We ran r2SCAN+rVV10 on Pb (single atom) / free-standing pristine 1L 1T-PtS$_{2}$ (transition state for permeation through the layer) and found that its energy required to deform the sheet is 7.14 eV.
When a single F atom on freestanding graphene with one N-substituted nanopore (six-carbon ring removed, all 6 rim C atoms replaced) (at the penetration transition state) is calculated with r2SCAN+rVV10, the host-sheet strain energy E$_{strain}$ is 0.01 eV and the magnetic moment from the integrated net spin density is 1 μ_B.
When single Sr atom on freestanding 1H-MoSe$_{2}$ monolayer with two adjacent Se column vacancies (four Se atoms missing) (transition state for permeation through the layer) is calculated with r2SCAN+rVV10, the energy required to deform the sheet is 1.08 eV.
We ran r2SCAN+rVV10 on an isolated In atom on suspended defect-free single-layer 2H-WSe$_{2}$, strained 2% biaxially in tension (transition state for permeation through the layer) and found that its energy required to deform the sheet is 6.16 eV.